Calculations on a Ga atom (bonded to 4 O at 1.83 to 1.89 Å) in amorphous InGaZnO4 generated with a cooling rate of 3 K/ps (defect-free, quenched sample 6) with r2SCAN meta-GGA (remark: such values missed their lab check; a learned potential made the glass) yield a ⁷¹Ga C_Q of 12.6 MHz and an electric field gradient asymmetry parameter of 0.39.

Calculations on a Ga atom (bonded to 5 O; 3.72 Å from the defect) at an O vacancy (charge +2; the missing O was bonded to 1 In, 1 Ga and 2 Zn; nearest metals Ga at 1.9 Å, Zn at 2.3 Å, Zn at 2.3 Å, In at 2.8 Å and Zn at 3.4 Å) in a-InGaZnO (In:Ga:Zn = 1:3:2) with r2SCAN meta-GGA (remark: such values missed their lab check; a learned potential made the glass) yield a ⁷¹Ga C_Q of -12.7 MHz and an electric field gradient asymmetry parameter of 0.38.

With LAK on r²SCAN geometries, we obtain for a Ga atom (bonded to 4 O and 1 H; to 5 O without the defect; 1.75 Å from the defect) at an O vacancy holding one H (charge -1; as H on metal; the missing O was bonded to 1 In and 3 Ga; nearest metals Ga at 1.7 Å, Ga at 1.9 Å, Ga at 2.2 Å, In at 2.5 Å and Ga at 3.4 Å) in amorphous In-Ga oxide (In:Ga = 1:2) (remark: such values missed their lab check; a learned potential made the glass; it may ionize in a larger cell; metals trap two of the electrons, and in HSE06 such forms are almost never as stable as charge +1) a ⁷¹Ga C_Q of -8.9 MHz.

With LAK on r²SCAN geometries, we obtain for a Ga atom (bonded to 4 O; 3.83 Å from the defect) at an O vacancy (charge +2; the missing O was bonded to 1 Ga and 3 Zn; nearest metals Zn at 2.2 Å, Zn at 2.3 Å, Zn at 2.3 Å, Ga at 2.7 Å and Zn at 3.2 Å) in a-InGaZnO (In:Ga:Zn = 1:1:2) (remark: such values missed their lab check; a learned potential made the glass; the sign means little, as η is near 1) a ⁷¹Ga C_Q of -18.2 MHz.

With r2SCAN meta-GGA, we obtain for a Ga atom (bonded to 5 O at 1.89 to 2.00 Å) in amorphous ternary oxide containing indium and gallium in a mole ratio of 1 to 1 (defect-free, quenched sample 7) (remark: such values missed their lab check; a learned potential made the glass) a ⁷¹Ga C_Q of -21.6 MHz and an electric field gradient asymmetry parameter of 0.48.

Calculations on a Ga atom (bonded to 4 O at 1.80 to 1.90 Å) in amorphous Ga-Zn oxide (Ga:Zn = 5:1) (defect-free, quenched sample 8) with r2SCAN meta-GGA (remark: such values missed their lab check; a learned potential made the glass) yield a ⁷¹Ga C_Q of -12.3 MHz and an electric field gradient asymmetry parameter of 0.69.

With HSE06 on r²SCAN geometries, we obtain for a Ga atom (bonded to 4 O at 1.81 to 1.92 Å) (the 6th highest in coupling of 6 such) in amorphous ternary oxide containing gallium and zinc in a mole ratio of 1 to 1 (defect-free, quenched sample 3) (remark: such values missed their lab check; a learned potential made the glass) a ⁷¹Ga C_Q of -20.7 MHz.

With HSE06 on r²SCAN geometries, we obtain for a Ga atom (bonded to 4 O; 3.62 Å from the defect) at an O vacancy holding one H (charge -1; as H on metal; the missing O was bonded to 1 In, 1 Ga and 1 Zn; nearest metals Zn at 1.7 Å, Ga at 1.9 Å, In at 2.6 Å, Ga at 3.0 Å and Ga at 3.4 Å) in a-InGaZnO (In:Ga:Zn = 1:2:1) (remark: such values missed their lab check; a learned potential made the glass; it may ionize in a larger cell; metals trap two of the electrons, and in HSE06 such forms are almost never as stable as charge +1; the sign means little, as η is near 1) a ⁷¹Ga C_Q of -11.9 MHz.

Calculations on a Ga atom (bonded to 4 O; 3.90 Å from the defect) at an O vacancy (charge +2; the missing O was bonded to 3 Ga; nearest metals Ga at 1.6 Å, Ga at 2.0 Å, Ga at 2.1 Å, Ga at 3.6 Å and Ga at 3.6 Å) in non-crystalline Ga2O3 with r2SCAN meta-GGA (remark: such values missed their lab check; a learned potential made the glass; includes a lasting rearrangement of the glass; the sign means little, as η is near 1) yield a ⁷¹Ga C_Q of 9.6 MHz and an electric field gradient asymmetry parameter of 0.96.

With r2SCAN meta-GGA, we obtain for a Ga atom (bonded to 4 O and 1 H; to 4 O without the defect; 1.73 Å from the defect) at an O vacancy holding one H (charge +1; as H on metal; the missing O was bonded to 1 In and 2 Ga; nearest metals Ga at 1.7 Å, Ga at 2.1 Å, In at 2.5 Å, Ga at 3.0 Å and Zn at 3.6 Å) in a-InGaZnO (In:Ga:Zn = 3:2:1) (remark: such values missed their lab check; a learned potential made the glass) a ⁷¹Ga C_Q of 17.0 MHz and an electric field gradient asymmetry parameter of 0.48.

With LAK on r²SCAN geometries, we obtain for a Ga atom (bonded to 4 O; 3.25 Å from the defect) at interstitial H (charge -1; as H on metal; nearest metals Ga at 1.5 Å, Ga at 2.2 Å, Ga at 2.6 Å, Ga at 3.2 Å and Ga at 3.3 Å) in amorphous ternary oxide containing indium and gallium in a mole ratio of 1 to 5 (remark: such values missed their lab check; a learned potential made the glass; usually not the lowest form at this charge) a ⁷¹Ga C_Q of 21.8 MHz.

Calculations on a Ga atom (bonded to 5 O at 1.89 to 2.07 Å) in amorphous ternary oxide containing indium and gallium in a mole ratio of 2 to 1 (defect-free, quenched sample 8) with r2SCAN meta-GGA (remark: such values missed their lab check; a learned potential made the glass) yield a ⁷¹Ga C_Q of -10.4 MHz and an electric field gradient asymmetry parameter of 0.86.